DFT results

Formula, Space group, Theory, Result, experimental value
thiospinel MnSc2S4, -, r²SCAN shifted to the HSE06 gap, long-wavelength refractive index 2.50; high-frequency relative permittivity 6.24; refractive index n (λ = 589 nm) 2.69; absorption threshold for vertical transitions at α = 1 μm⁻¹ 2.89 eV; calculated optical absorption onset relative to E_g 0.54 eV; absorption threshold for vertical transitions at α = 10 μm⁻¹ 3.45 eV, -
K3MnO3Se, R3c, r²SCAN shifted to the HSE06 gap, long-wavelength refractive index 1.85; high-frequency relative permittivity 3.41; refractive index n (λ = 589 nm) 1.92; double refraction at long wavelengths 0.063; birefringence Δn at 589 nm 0.087; Abbe number (ν_d) 12, -
LiTl2ScCl6, Fm-3m, r²SCAN+rVV10 shifted to the HSE06 gap, long-wavelength refractive index 1.94; high-frequency relative permittivity 3.76; refractive index n (λ = 589 nm) 1.99; Abbe number (ν_d) 29; absorption threshold for vertical transitions at α = 1 μm⁻¹ 5.37 eV; calculated optical absorption onset relative to E_g 0.28 eV, -
SnGe7Te8, R3m, r²SCAN+rVV10 shifted to the HSE06 gap, long-wavelength refractive index 5.82; high-frequency relative permittivity 33.8; refractive index n (λ = 589 nm) 5.59; double refraction at long wavelengths 0.471; birefringence Δn at 589 nm 0.696; absorption threshold for vertical transitions at α = 1 μm⁻¹ 0.81 eV, -
CaPb3S4, Cmmm, r²SCAN shifted to the HSE06 gap+SOC, long-wavelength refractive index 3.60; high-frequency relative permittivity 12.9; refractive index n (λ = 589 nm) 3.85; double refraction at long wavelengths 0.076; birefringence Δn at 589 nm 0.115; absorption threshold for vertical transitions at α = 1 μm⁻¹ 0.40 eV, -
KLi2Bi, Pmmn, r²SCAN shifted to the HSE06 gap+SOC, long-wavelength refractive index 2.81; high-frequency relative permittivity 7.89; refractive index n (λ = 589 nm) 3.42; double refraction at long wavelengths 0.058; birefringence Δn at 589 nm 0.330; absorption threshold for vertical transitions at α = 1 μm⁻¹ 0.74 eV, -
KGa(SeO4)2, C2/m, r²SCAN shifted to the HSE06 gap, long-wavelength refractive index 1.68; high-frequency relative permittivity 2.84; refractive index n (λ = 589 nm) 1.70; double refraction at long wavelengths 0.037; birefringence Δn at 589 nm 0.038; Abbe number (ν_d) 50, -
RbEr(SeO3)Cl2, P21/c, r²SCAN shifted to the HSE06 gap, long-wavelength refractive index 1.66; high-frequency relative permittivity 2.75; refractive index n (λ = 589 nm) 1.68; double refraction at long wavelengths 0.050; birefringence Δn at 589 nm 0.053; Abbe number (ν_d) 45, -
CsAgPb2Cl6, P1, r²SCAN+rVV10 shifted to the HSE06 gap, long-wavelength refractive index 1.96; high-frequency relative permittivity 3.84; refractive index n (λ = 589 nm) 2.03; double refraction at long wavelengths 0.051; birefringence Δn at 589 nm 0.062; Abbe number (ν_d) 18, -
Na2Zn(CO3)2, R-3, r²SCAN shifted to the HSE06 gap, long-wavelength refractive index 1.62; high-frequency relative permittivity 2.64; refractive index n (λ = 589 nm) 1.64; double refraction at long wavelengths 0.175; birefringence Δn at 589 nm 0.184; Abbe number (ν_d) 60, -
C12H15ClFN, P21, r²SCAN+rVV10 shifted to the HSE06 gap, long-wavelength refractive index 1.67; high-frequency relative permittivity 2.78; refractive index n (λ = 589 nm) 1.70; double refraction at long wavelengths 0.230; birefringence Δn at 589 nm 0.253; Abbe number (ν_d) 33, -
iron(II) pyrophosphate (Fe2P2O7), P21/c, r²SCAN+U shifted to the HSE06 gap, long-wavelength refractive index 1.73; high-frequency relative permittivity 2.99; refractive index n (λ = 589 nm) 1.75; double refraction at long wavelengths 0.019; birefringence Δn at 589 nm 0.021; Abbe number (ν_d) 56, -
C7H7ClCuN, P21/c, r²SCAN+rVV10 shifted to the HSE06 gap, long-wavelength refractive index 1.87; high-frequency relative permittivity 3.50; refractive index n (λ = 589 nm) 1.95; double refraction at long wavelengths 0.206; birefringence Δn at 589 nm 0.263; Abbe number (ν_d) 13, -
K2CaMgH6, Fm-3m, r²SCAN shifted to the HSE06 gap, long-wavelength refractive index 1.71; high-frequency relative permittivity 2.94; refractive index n (λ = 589 nm) 1.76; Abbe number (ν_d) 24; absorption threshold for vertical transitions at α = 1 μm⁻¹ 4.68 eV; calculated optical absorption onset relative to E_g 0.32 eV, -
K2La2PaS6, C2/m, r²SCAN+rVV10 shifted to the HSE06 gap, long-wavelength refractive index 2.10; high-frequency relative permittivity 4.43; refractive index n (λ = 589 nm) 2.51; double refraction at long wavelengths 0.193; birefringence Δn at 589 nm 0.664; absorption threshold for vertical transitions at α = 1 μm⁻¹ 2.05 eV, -
Mn3Nb6O11, P-3m1, r²SCAN+U shifted to the HSE06 gap, long-wavelength refractive index 2.87; high-frequency relative permittivity 8.25; refractive index n (λ = 589 nm) 3.11; double refraction at long wavelengths 0.106; birefringence Δn at 589 nm 0.167; absorption threshold for vertical transitions at α = 1 μm⁻¹ 1.71 eV, -
Na2CaRuO4, Imma, r²SCAN shifted to the HSE06 gap, long-wavelength refractive index 2.07; high-frequency relative permittivity 4.29; refractive index n (λ = 589 nm) 2.17; double refraction at long wavelengths 0.212; birefringence Δn at 589 nm 0.252; absorption threshold for vertical transitions at α = 1 μm⁻¹ 3.10 eV, -
abhurite (Sn21O6(OH)14Cl16), -, r²SCAN shifted to the HSE06 gap, long-wavelength refractive index 2.11; high-frequency relative permittivity 4.44; refractive index n (λ = 589 nm) 2.20; double refraction at long wavelengths 0.109; birefringence Δn at 589 nm 0.133; Abbe number (ν_d) 17, -
TlOsCl5, P-1, r²SCAN+rVV10 shifted to the HSE06 gap, long-wavelength refractive index 2.36; high-frequency relative permittivity 5.55; refractive index n (λ = 589 nm) 2.70; double refraction at long wavelengths 0.185; birefringence Δn at 589 nm 0.426; absorption threshold for vertical transitions at α = 1 μm⁻¹ 1.65 eV, -
EuAl2Br8, P2/c, r²SCAN+rVV10 shifted to the HSE06 gap, long-wavelength refractive index 1.73; high-frequency relative permittivity 2.98; refractive index n (λ = 589 nm) 1.75; double refraction at long wavelengths 0.019; birefringence Δn at 589 nm 0.021; Abbe number (ν_d) 41, -
silver aluminium sulfide (AgAlS2), P3m1, r²SCAN shifted to the HSE06 gap, long-wavelength refractive index 2.57; high-frequency relative permittivity 6.61; refractive index n (λ = 589 nm) 2.72; double refraction at long wavelengths 0.174; birefringence Δn at 589 nm 0.211; Abbe number (ν_d) 13, "AgAlS2 (chalcopyrite, I-42d): refractive index = 2.3"
Y(OH)2Cl, P21/m, r²SCAN+rVV10 shifted to the HSE06 gap, long-wavelength refractive index 1.80; high-frequency relative permittivity 3.25; refractive index n (λ = 589 nm) 1.83; double refraction at long wavelengths 0.056; birefringence Δn at 589 nm 0.058; Abbe number (ν_d) 53, -
Ba2MnPuS5, Cmc21, r²SCAN+rVV10 shifted to the HSE06 gap, long-wavelength refractive index 2.52; high-frequency relative permittivity 6.35; refractive index n (λ = 589 nm) 2.45; double refraction at long wavelengths 0.248; birefringence Δn at 589 nm 0.423; absorption threshold for vertical transitions at α = 1 μm⁻¹ 1.31 eV, -
CaY2Se4, Pnma, r²SCAN+rVV10 shifted to the HSE06 gap, long-wavelength refractive index 2.51; high-frequency relative permittivity 6.31; refractive index n (λ = 589 nm) 2.71; double refraction at long wavelengths 0.073; birefringence Δn at 589 nm 0.102; absorption threshold for vertical transitions at α = 1 μm⁻¹ 2.73 eV, -
TlNpBr6, R-3, r²SCAN+rVV10 shifted to the HSE06 gap, long-wavelength refractive index 2.25; high-frequency relative permittivity 5.05; refractive index n (λ = 589 nm) 2.32; double refraction at long wavelengths 0.032; birefringence Δn at 589 nm 0.177; absorption threshold for vertical transitions at α = 1 μm⁻¹ 1.51 eV, -
Cs2BaThS4, P2/m, r²SCAN+rVV10 shifted to the HSE06 gap, long-wavelength refractive index 2.10; high-frequency relative permittivity 4.39; refractive index n (λ = 589 nm) 2.19; double refraction at long wavelengths 0.085; birefringence Δn at 589 nm 0.105; Abbe number (ν_d) 15, -
Ti3VSb2(PO4)6, R3, r²SCAN+U shifted to the HSE06 gap, long-wavelength refractive index 2.02; high-frequency relative permittivity 4.10; refractive index n (λ = 589 nm) 1.69; double refraction at long wavelengths 0.124; birefringence Δn at 589 nm 0.200; absorption threshold for vertical transitions at α = 1 μm⁻¹ 0.98 eV, -
C14H15Cl2N3Zn, P-1, r²SCAN+rVV10 shifted to the HSE06 gap, long-wavelength refractive index 2.01; high-frequency relative permittivity 4.05; double refraction at long wavelengths 0.955; birefringence Δn at 589 nm 3.734; absorption threshold for vertical transitions at α = 1 μm⁻¹ 1.97 eV; calculated optical absorption onset relative to E_g 0.00 eV, -
Na4OsO5, I4, r²SCAN shifted to the HSE06 gap, long-wavelength refractive index 2.24; high-frequency relative permittivity 5.01; double refraction at long wavelengths 0.410; birefringence Δn at 589 nm 0.977; absorption threshold for vertical transitions at α = 1 μm⁻¹ 1.68 eV; calculated optical absorption onset relative to E_g 0.07 eV, -
Cs2K2OsO4, C2/m, r²SCAN shifted to the HSE06 gap, long-wavelength refractive index 1.92; high-frequency relative permittivity 3.67; refractive index n (λ = 589 nm) 2.05; double refraction at long wavelengths 0.215; birefringence Δn at 589 nm 0.375; absorption threshold for vertical transitions at α = 1 μm⁻¹ 2.15 eV, -
CsAg(BF4)2, R-3, r²SCAN shifted to the HSE06 gap, long-wavelength refractive index 1.40; high-frequency relative permittivity 1.96; refractive index n (λ = 589 nm) 1.40; double refraction at long wavelengths 0.002; birefringence Δn at 589 nm 0.002; Abbe number (ν_d) 110, -
K2Co(NO2)2Cl2, P-1, r²SCAN+U shifted to the HSE06 gap, long-wavelength refractive index 1.64; high-frequency relative permittivity 2.68; refractive index n (λ = 589 nm) 1.67; double refraction at long wavelengths 0.228; birefringence Δn at 589 nm 0.250; Abbe number (ν_d) 29, -